DFT results

- Nb (niobium) (#229), suspended (111)-oriented film, 0.67 nm in thickness,, d = 7 ML, current parallel to [101̄], T = 300 K: r2SCAN (remark: not checked against measurements; magnetic here, unlike the bulk, perhaps spuriously; functionals differ widely on its moments) ballistic Landauer conductance per unit width at μ − EF = -0.2 eV 5.99 G₀/nm, ballistic Landauer conductance per unit width at μ − EF = -0.1 eV 4.44 G₀/nm, ballistic Landauer conductance per unit width at μ − EF = +0.1 eV 4.87 G₀/nm, ballistic Landauer conductance per unit width at μ − EF = +0.2 eV 4.75 G₀/nm
- Cu(111) + adatom, reaction CuCl2* + pyridine(g) → CuCl2(py)* (py = pyridine) at the added Cu atom (originally bonded to 3 Cu), 1.37 nm² slab cell: rev-vdW-DF2//r2SCAN+rVV10 (remark: not checked against measurements; a state may be metastable) reaction energy of the ligand's uptake -1.08 eV